DFT results

Calculations on AlInMn6 in Pm-3, cubic with r²SCAN yield a density of states within about 0.2 eV of the Fermi level of 1.034 states/eV per atom, a spin polarisation near the Fermi level of -16.62 % and a largest spin moment on one atom of 2.811 μB.
Calculations on FeRu in P4/nmm with AM05 yield a density of states within about 0.2 eV of the Fermi level of 1.056 states/eV per atom, a spin polarisation near the Fermi level of 0.39 % and a largest spin moment on one atom of 2.276 μB.
Calculations on erbium vanadate in I-4m2, tetragonal with PBEsol yield a density of states within about 0.2 eV of the Fermi level of 1.009 states/eV per atom, a spin polarisation near the Fermi level of -96.63 % and a largest spin moment on one atom of 2.883 μB.
With PBEsol, we obtain for CInZr2 MAX phase in P6_3/mmc, hexagonal (biaxially strained by +1.5% in the (0001) plane) a density of states within about 0.2 eV of the Fermi level of 0.289 states/eV per atom, an energy relative to the unstrained cell of 6.617 meV/atom and a mean in-plane stress, positive in tension of 4.275 GPa.
With PBE, we obtain for NbIr in P4/mmm a density of states within about 0.2 eV of the Fermi level of 0.834 states/eV per atom, a mean Fermi velocity of 6.057 10⁵ m/s, a Drude plasma energy (mean over directions) of 7.661 eV, a Drude plasma energy (in the basal plane) of 7.710 eV, a Drude plasma energy (along c) of 7.561 eV and a resistivity times mean free path, ρλ (mean over directions) of 5.942 10⁻¹⁶ Ω m².
With rev-vdW-DF2, we obtain for Pt2Pd2GeSi3 in Pm (-2.4% biaxial strain in the (001) plane) a density of states within about 0.2 eV of the Fermi level of 0.302 states/eV per atom.
Calculations on ScSe2TaTe2 in P3m1, trigonal with PBE+D3(BJ) (remark: doubtful: the k-mesh, or the interpolation on it, may be too coarse) yield a density of states within about 0.2 eV of the Fermi level of 0.652 states/eV per atom.
Calculations on Co2PdPtSi4 in Pm, monoclinic with PBE yield a density of states within about 0.2 eV of the Fermi level of 0.260 states/eV per atom.